Relaxed structures from a DFT study of Ga on Al's site at the Sb core of the 90° Shockley partial in AlSb (F-43m)

They can include metastable forms and reference structures, such as a clean host or a free molecule. Learned potentials proposed many of the starting structures, and made any amorphous part.

The defect in the dipole's cell (Al287GaSb288), relaxed in r2SCAN:
576
Lattice="21.3824 -21.4636 0.0156 23.9224 21.4636 -0.0279 0 0 17.4789" pbc="T T T"
Sb 22.247 -18.338 0.013
Al 24.747 -17.435 0.015
Sb 24.635 -14.757 0.01
Sb 17.071 -14.742 0.012
Al 19.602 -13.848 0.013
Sb 11.959 -11.17 0.023
Sb 19.564 -11.167 0.01
Al 22.093 -10.279 0.008
Sb 22.129 -7.599 0.008
Sb 29.622 -7.618 0.001
Al 32.132 -6.755 0.017
Al 9.372 -6.665 0.019
Al 17.097 -6.689 0.001
Al 24.654 -6.701 0.004
Sb 32.193 -4.078 0.024
Sb 9.278 -3.987 0.02
Sb 24.782 -4.021 0.004
Al 4.174 -3.119 0.015
Al 19.794 -3.125 0.001
Al 27.309 -3.114 -0.004
Sb 20.168 -0.464 -0.003
Al 1.23 0.454 0.026
Sb 23.029 3.126 -0.001
Sb 38.587 3.09 0.014
Sb 15.637 3.262 -0.007
Al 25.565 4.039 -0.002
Al 41.112 4.042 -0.008
Al 18.128 4.08 0.003
Sb 18.203 6.736 0.008
Sb 25.689 6.715 0.002
Sb 33.328 6.654 0.036
Al 20.704 7.615 0.001
Al 28.225 7.603 0.008
Al 35.872 7.583 0.003
Sb 13.213 10.253 -0.015
Sb 20.727 10.282 0.007
Sb 28.266 10.284 0.003
Al 15.717 11.118 0.028
Al 23.23 11.187 -0.003
Al 30.799 11.179 0.016
Sb 23.188 13.863 -0.006
Sb 30.772 13.864 -0.002
Al 18.181 14.67 -0.009
Al 25.699 14.761 -0.009
Sb 25.582 17.437 -0.019
Al 20.546 18.314 -0.018
Sb 3.781 -0.453 0.094
Al 8.662 0.431 0.063
Al 33.303 3.95 0.091
Sb 15.689 13.777 0.073
Al 34.714 -3.28 0.215
Al 15.098 0.673 0.319
Sb 35.246 -0.669 0.736
Al 12.734 0.661 1.402
Sb 37.892 -0.665 1.934
Sb 13.325 -3.889 2.019
Al 13.264 -6.593 2.118
Sb 31.343 -0.502 2.13
Al 26.473 0.466 2.107
Sb 11.942 3.17 2.057
Al 7.068 4.076 2.14
Al 14.386 4.15 2.149
Al 9.476 7.63 2.12
Sb 18.487 -18.32 2.194
Al 21.002 -17.419 2.198
Sb 20.873 -14.746 2.194
Sb 28.366 -14.726 2.17
Al 15.756 -13.884 2.197
Al 23.388 -13.855 2.192
Sb 15.751 -11.182 2.19
Sb 23.345 -11.18 2.189
Sb 30.829 -11.181 2.167
Al 33.347 -10.361 2.183
Al 18.293 -10.277 2.197
Al 25.854 -10.278 2.19
Al 10.696 -10.228 2.212
Sb 33.336 -7.713 2.185
Sb 18.334 -7.588 2.202
Sb 25.882 -7.605 2.188
Sb 10.71 -7.515 2.2
Al 20.879 -6.702 2.194
Al 28.394 -6.723 2.183
Sb 5.493 -3.993 2.208
Sb 21.013 -4.021 2.2
Sb 28.493 -4.045 2.181
Al 38.258 -3.307 2.191
Al 31.003 -3.178 2.203
Al 15.971 -3.065 2.16
Al 23.556 -3.112 2.185
Al 8.02 -3.04 2.244
Sb 23.913 -0.445 2.167
Al 19.046 0.444 2.218
Al 42.792 0.477 2.153
Sb 4.607 3.116 2.182
Sb 19.298 3.118 2.189
Sb 26.838 3.13 2.171
Al 37.183 3.899 2.196
Al 21.807 4.027 2.189
Al 29.416 4.001 2.181
Sb 37.135 6.618 2.18
Sb 21.928 6.702 2.187
Sb 29.506 6.69 2.185
Sb 14.452 6.792 2.185
Al 16.964 7.606 2.193
Al 24.44 7.615 2.187
Al 32.062 7.568 2.231
Sb 16.974 10.262 2.209
Sb 24.483 10.293 2.186
Sb 32.093 10.275 2.201
Al 19.47 11.158 2.191
Al 27.004 11.195 2.186
Sb 19.428 13.827 2.19
Sb 26.979 13.877 2.18
Al 21.92 14.74 2.18
Al 29.505 14.788 2.186
Sb 21.8 17.414 2.168
Al 24.288 18.329 2.164
Sb 23.928 21.001 2.172
Al 35.83 -6.862 2.301
Sb 16.552 -0.447 2.256
Al 5.104 0.46 2.252
Sb 34.536 3.038 2.325
Sb 35.794 -4.209 2.428
Sb 7.706 -0.367 2.413
Al 33.79 0.458 2.66
Sb 12.774 -0.404 3.935
Al 38.903 0.458 4.236
Sb 14.508 -7.516 4.339
Al 12.167 -3 4.264
Sb 27.592 -0.454 4.331
Sb 41.489 -0.461 4.276
Al 30.096 0.463 4.258
Sb 15.554 3.112 4.313
Al 41.107 4.032 4.344
Al 10.739 4.117 4.266
Sb 10.722 6.774 4.293
Al 20.546 18.334 4.346
Sb 22.256 -18.333 4.382
Al 24.757 -17.432 4.384
Sb 17.068 -14.753 4.376
Sb 24.63 -14.762 4.377
Al 19.6 -13.858 4.377
Al 27.13 -13.867 4.371
Sb 11.961 -11.182 4.389
Sb 19.567 -11.179 4.375
Sb 27.077 -11.2 4.37
Al 22.094 -10.287 4.374
Al 29.581 -10.329 4.357
Al 14.489 -10.226 4.365
Sb 29.575 -7.675 4.367
Sb 22.132 -7.609 4.372
Al 32.095 -6.896 4.373
Al 17.073 -6.655 4.384
Al 24.651 -6.704 4.37
Al 9.454 -6.539 4.391
Sb 32.09 -4.26 4.365
Sb 39.483 -4.104 4.405
Sb 17.171 -3.967 4.394
Sb 24.778 -4.028 4.366
Sb 9.483 -3.808 4.394
Al 4.146 -3.131 4.381
Al 19.762 -3.105 4.381
Al 27.299 -3.127 4.362
Sb 3.777 -0.46 4.375
Al 15.274 0.426 4.412
Al 1.252 0.462 4.355
Al 22.712 0.457 4.39
Sb 23.045 3.125 4.369
Sb 30.666 3.095 4.393
Sb 38.562 3.117 4.362
Sb 8.244 3.256 4.357
Al 18.055 4.007 4.365
Al 25.581 4.035 4.359
Sb 33.323 6.643 4.443
Sb 18.169 6.681 4.376
Sb 25.705 6.717 4.365
Al 13.215 7.641 4.366
Al 20.675 7.582 4.37
Al 28.241 7.617 4.366
Al 35.873 7.569 4.374
Sb 13.207 10.29 4.374
Sb 20.711 10.254 4.371
Sb 28.293 10.307 4.366
Al 15.727 11.106 4.402
Al 23.214 11.17 4.37
Al 30.829 11.227 4.376
Sb 15.71 13.755 4.446
Sb 23.176 13.847 4.365
Sb 30.84 13.933 4.364
Al 18.183 14.69 4.386
Al 25.685 14.748 4.362
Sb 25.562 17.423 4.351
Sb 20.155 -0.445 4.453
Al 33.29 3.937 4.51
Al 34.51 -3.306 4.606
Al 8.825 0.666 4.697
Sb 34.008 -0.684 5.143
Al 11.185 0.653 5.781
Sb 31.351 -0.672 6.311
Sb 11.914 3.166 6.434
Sb 30.831 -11.184 6.542
Sb 15.771 -11.149 6.546
Al 13.26 -6.595 6.546
Sb 13.314 -3.888 6.538
Al 30.956 -3.303 6.538
Sb 37.899 -0.51 6.473
Al 26.458 0.482 6.54
Al 42.776 0.462 6.466
Al 14.406 4.037 6.511
Al 21.794 4.013 6.548
Sb 14.436 6.706 6.533
Al 9.483 7.62 6.495
Al 24.438 7.6 6.549
Sb 26.967 13.857 6.544
Al 21.92 14.746 6.548
Al 29.491 14.76 6.543
Sb 21.803 17.425 6.534
Al 24.294 18.339 6.535
Sb 23.953 21.016 6.51
Sb 18.463 -18.332 6.56
Al 20.985 -17.432 6.565
Sb 20.862 -14.756 6.566
Sb 28.364 -14.719 6.572
Al 23.379 -13.867 6.564
Al 15.799 -13.837 6.561
Sb 23.334 -11.191 6.562
Al 18.311 -10.267 6.558
Al 25.843 -10.294 6.553
Al 33.34 -10.332 6.575
Al 10.697 -10.233 6.573
Sb 33.332 -7.681 6.587
Sb 18.351 -7.587 6.553
Sb 25.863 -7.624 6.557
Sb 10.709 -7.521 6.571
Al 35.838 -6.852 6.64
Al 28.375 -6.761 6.554
Al 20.891 -6.703 6.557
Sb 28.443 -4.096 6.555
Sb 5.467 -4.028 6.556
Sb 21.026 -4.027 6.551
Al 38.22 -3.193 6.567
Al 7.981 -3.063 6.559
Al 23.568 -3.118 6.554
Al 15.928 -3.034 6.601
Sb 23.937 -0.454 6.564
Al 4.891 0.45 6.603
Al 18.833 0.451 6.622
Sb 4.602 3.126 6.558
Sb 19.272 3.109 6.555
Sb 26.82 3.144 6.554
Al 29.382 4.034 6.553
Al 37.279 4.021 6.582
Al 7.072 4.084 6.57
Sb 21.921 6.693 6.553
Sb 29.494 6.715 6.56
Sb 37.193 6.705 6.557
Al 16.942 7.577 6.562
Al 32.044 7.599 6.598
Sb 16.965 10.239 6.585
Sb 24.479 10.279 6.551
Sb 32.086 10.297 6.568
Al 19.467 11.133 6.557
Al 27.001 11.177 6.55
Sb 19.438 13.799 6.556
Sb 35.806 -4.199 6.718
Sb 7.378 -0.444 6.654
Sb 34.741 3.089 6.701
Sb 16.222 -0.363 6.77
Al 35.47 0.502 7.023
Sb 11.152 -0.431 8.295
Al 11.796 -3.028 8.625
Al 39.151 0.448 8.605
Al 30.358 0.456 8.615
Al 10.751 4.101 8.631
Sb 24.635 -14.757 8.749
Al 27.124 -13.82 8.743
Sb 19.565 -11.167 8.75
Sb 27.091 -11.155 8.741
Al 14.499 -10.258 8.736
Al 22.093 -10.279 8.747
Al 29.604 -10.287 8.726
Sb 14.541 -7.566 8.708
Sb 22.129 -7.599 8.749
Sb 29.622 -7.618 8.74
Al 17.096 -6.689 8.741
Al 24.654 -6.701 8.746
Sb 39.475 -4.131 8.724
Sb 17.227 -4.013 8.735
Sb 24.783 -4.021 8.744
Al 19.794 -3.125 8.741
Al 27.31 -3.114 8.736
Sb 20.168 -0.464 8.737
Sb 27.765 -0.453 8.661
Sb 41.654 -0.468 8.686
Al 22.693 0.46 8.723
Sb 8.307 3.12 8.723
Sb 23.029 3.126 8.738
Sb 30.698 3.114 8.711
Sb 15.637 3.262 8.732
Al 25.565 4.039 8.738
Al 41.112 4.042 8.731
Al 18.129 4.08 8.742
Sb 18.203 6.736 8.747
Sb 25.689 6.715 8.741
Sb 10.715 6.754 8.677
Al 13.22 7.601 8.717
Al 20.704 7.615 8.74
Al 28.225 7.603 8.747
Al 35.872 7.583 8.743
Sb 13.212 10.254 8.728
Sb 20.727 10.282 8.746
Sb 28.266 10.284 8.742
Al 23.23 11.187 8.736
Sb 23.188 13.863 8.733
Sb 30.772 13.864 8.738
Al 18.181 14.67 8.732
Al 25.699 14.761 8.731
Sb 25.582 17.437 8.721
Al 20.545 18.314 8.722
Sb 22.247 -18.338 8.752
Al 24.747 -17.435 8.754
Sb 17.071 -14.742 8.751
Al 19.602 -13.848 8.753
Sb 11.959 -11.17 8.763
Al 32.131 -6.755 8.767
Al 9.372 -6.665 8.758
Sb 32.193 -4.078 8.763
Sb 9.278 -3.987 8.759
Al 4.174 -3.119 8.754
Sb 3.781 -0.453 8.833
Al 8.662 0.431 8.802
Al 1.23 0.454 8.765
Sb 38.587 3.09 8.753
Al 33.303 3.95 8.83
Sb 33.328 6.654 8.776
Al 15.717 11.117 8.769
Al 30.799 11.179 8.756
Sb 15.688 13.777 8.816
Al 34.714 -3.281 8.955
Al 15.098 0.673 9.058
Sb 35.247 -0.67 9.475
Al 12.734 0.661 10.141
Sb 37.892 -0.665 10.673
Sb 13.324 -3.889 10.759
Al 26.473 0.466 10.847
Sb 11.942 3.17 10.797
Sb 18.487 -18.32 10.934
Al 21.002 -17.418 10.938
Sb 20.874 -14.746 10.934
Sb 28.366 -14.726 10.91
Al 15.756 -13.884 10.937
Al 23.388 -13.855 10.932
Sb 15.751 -11.182 10.929
Sb 23.346 -11.18 10.928
Sb 30.828 -11.182 10.907
Al 33.345 -10.361 10.927
Al 18.293 -10.277 10.936
Al 25.855 -10.278 10.93
Sb 33.333 -7.712 10.937
Sb 18.334 -7.588 10.942
Sb 25.886 -7.605 10.929
Sb 10.709 -7.515 10.94
Al 20.878 -6.702 10.934
Al 28.399 -6.723 10.923
Al 13.264 -6.593 10.857
Sb 5.493 -3.993 10.947
Sb 21.013 -4.021 10.939
Sb 28.495 -4.045 10.921
Al 38.258 -3.308 10.931
Al 31.007 -3.185 10.947
Al 15.971 -3.065 10.9
Al 23.556 -3.112 10.924
Sb 31.344 -0.506 10.87
Sb 23.913 -0.445 10.907
Al 42.792 0.477 10.893
Sb 4.607 3.116 10.922
Sb 19.298 3.118 10.928
Sb 26.838 3.13 10.911
Al 37.183 3.899 10.935
Al 21.807 4.027 10.928
Al 29.416 4.001 10.921
Al 7.068 4.076 10.88
Al 14.386 4.148 10.889
Sb 37.134 6.618 10.92
Sb 21.928 6.702 10.927
Sb 29.506 6.69 10.925
Sb 14.452 6.791 10.924
Al 9.476 7.629 10.86
Al 16.965 7.605 10.933
Al 24.44 7.615 10.926
Sb 16.974 10.261 10.949
Sb 24.483 10.293 10.925
Sb 32.092 10.275 10.94
Al 19.47 11.158 10.931
Al 27.004 11.195 10.925
Sb 19.429 13.827 10.93
Sb 26.979 13.877 10.919
Al 21.92 14.74 10.919
Al 29.505 14.788 10.925
Sb 21.8 17.414 10.907
Al 24.289 18.33 10.904
Sb 23.928 21.001 10.911
Al 10.696 -10.228 10.952
Al 35.828 -6.861 11.044
Al 8.02 -3.04 10.983
Sb 16.552 -0.447 10.995
Al 19.046 0.444 10.957
Al 5.104 0.46 10.992
Al 32.061 7.568 10.97
Sb 34.536 3.038 11.065
Sb 35.794 -4.209 11.168
Sb 7.706 -0.367 11.152
Al 33.79 0.457 11.399
Sb 12.774 -0.404 12.674
Al 12.167 -3 13.004
Sb 41.489 -0.46 13.016
Al 30.097 0.461 12.997
Al 38.903 0.458 12.976
Al 10.74 4.117 13.006
Sb 10.722 6.773 13.033
Sb 22.256 -18.333 13.121
Al 24.758 -17.432 13.123
Sb 17.069 -14.753 13.116
Sb 24.631 -14.761 13.117
Al 19.6 -13.858 13.117
Al 27.131 -13.865 13.11
Sb 11.961 -11.182 13.128
Sb 19.567 -11.178 13.115
Sb 27.079 -11.197 13.11
Al 22.094 -10.287 13.113
Al 29.585 -10.328 13.097
Al 14.489 -10.226 13.105
Sb 29.584 -7.673 13.107
Sb 22.133 -7.609 13.112
Sb 14.508 -7.516 13.079
Ga 32.093 -6.902 13.112
Al 17.073 -6.655 13.124
Al 24.652 -6.703 13.11
Al 9.454 -6.539 13.13
Sb 32.091 -4.273 13.107
Sb 39.483 -4.104 13.144
Sb 17.171 -3.967 13.133
Sb 24.779 -4.028 13.105
Sb 9.484 -3.808 13.133
Al 4.146 -3.131 13.12
Al 19.762 -3.105 13.121
Al 27.3 -3.127 13.101
Sb 3.777 -0.46 13.115
Sb 27.592 -0.454 13.071
Al 1.252 0.463 13.095
Al 22.712 0.457 13.129
Sb 15.554 3.112 13.053
Sb 23.045 3.125 13.108
Sb 30.666 3.094 13.133
Sb 38.563 3.117 13.101
Sb 8.244 3.256 13.097
Al 18.056 4.007 13.105
Al 25.581 4.036 13.099
Al 41.107 4.032 13.083
Sb 18.17 6.681 13.116
Sb 25.705 6.717 13.104
Al 13.216 7.64 13.105
Al 20.675 7.582 13.109
Al 28.241 7.617 13.105
Al 35.873 7.569 13.113
Sb 13.209 10.288 13.114
Sb 20.712 10.254 13.11
Sb 28.292 10.308 13.105
Al 15.728 11.106 13.142
Al 23.215 11.17 13.11
Al 30.829 11.227 13.115
Sb 23.177 13.847 13.104
Sb 30.84 13.933 13.103
Al 18.185 14.69 13.125
Al 25.686 14.748 13.101
Sb 25.562 17.423 13.09
Al 20.547 18.335 13.085
Sb 20.155 -0.445 13.193
Al 15.274 0.425 13.152
Al 33.29 3.937 13.25
Sb 33.323 6.643 13.182
Sb 15.712 13.755 13.186
Al 34.508 -3.311 13.345
Al 8.825 0.666 13.436
Sb 34.008 -0.687 13.882
Al 11.185 0.653 14.52
Sb 31.351 -0.677 15.048
Sb 37.899 -0.51 15.212
Al 42.776 0.463 15.205
Sb 11.914 3.166 15.173
Al 9.483 7.619 15.234
Sb 23.953 21.016 15.249
Sb 18.463 -18.332 15.299
Al 20.985 -17.432 15.305
Sb 20.862 -14.756 15.306
Sb 28.364 -14.719 15.311
Al 23.38 -13.867 15.304
Al 15.799 -13.837 15.301
Sb 23.334 -11.191 15.301
Sb 30.831 -11.185 15.282
Sb 15.771 -11.149 15.285
Al 18.311 -10.267 15.297
Al 25.843 -10.293 15.293
Al 33.338 -10.331 15.311
Al 10.697 -10.233 15.312
Sb 33.327 -7.68 15.314
Sb 18.35 -7.587 15.292
Sb 25.866 -7.624 15.295
Sb 10.709 -7.521 15.31
Al 28.38 -6.76 15.293
Al 20.891 -6.703 15.295
Al 13.259 -6.595 15.285
Sb 28.443 -4.096 15.295
Sb 5.467 -4.028 15.296
Sb 21.026 -4.027 15.29
Sb 13.314 -3.888 15.278
Al 30.957 -3.309 15.276
Al 38.221 -3.192 15.306
Al 7.981 -3.063 15.298
Al 23.568 -3.118 15.293
Al 15.928 -3.034 15.341
Sb 23.937 -0.454 15.303
Al 4.891 0.45 15.342
Al 26.458 0.482 15.279
Sb 4.602 3.126 15.298
Sb 19.272 3.109 15.294
Sb 26.82 3.144 15.294
Al 14.407 4.036 15.25
Al 21.794 4.013 15.288
Al 29.381 4.034 15.292
Al 37.278 4.021 15.321
Al 7.072 4.084 15.309
Sb 14.437 6.705 15.272
Sb 21.921 6.693 15.293
Sb 29.494 6.715 15.299
Sb 37.193 6.705 15.297
Al 16.942 7.576 15.301
Al 24.438 7.6 15.289
Al 32.044 7.599 15.338
Sb 16.966 10.239 15.324
Sb 24.479 10.279 15.291
Sb 32.086 10.297 15.308
Al 19.467 11.133 15.296
Al 27.001 11.178 15.29
Sb 19.44 13.799 15.295
Sb 26.968 13.857 15.284
Al 21.921 14.746 15.287
Al 29.491 14.761 15.282
Sb 21.803 17.425 15.273
Al 24.294 18.339 15.275
Al 35.835 -6.851 15.376
Sb 7.378 -0.444 15.394
Al 18.832 0.451 15.361
Sb 34.741 3.088 15.44
Sb 35.807 -4.199 15.458
Sb 16.222 -0.364 15.51
Al 35.47 0.501 15.762
Sb 11.152 -0.431 17.034
Al 39.151 0.448 17.344
Sb 14.541 -7.565 17.447
Al 11.796 -3.028 17.364
Sb 27.765 -0.453 17.4
Sb 41.654 -0.468 17.425
Al 30.358 0.456 17.352
Sb 30.698 3.114 17.45
Al 10.751 4.101 17.371
Sb 10.715 6.755 17.417
Al 27.124 -13.82 17.482
Sb 27.092 -11.155 17.481
Al 14.499 -10.258 17.476
Al 29.604 -10.286 17.466
Sb 39.475 -4.131 17.463
Sb 17.227 -4.013 17.475
Al 22.694 0.46 17.463
Sb 8.307 3.12 17.462
Al 13.22 7.601 17.454
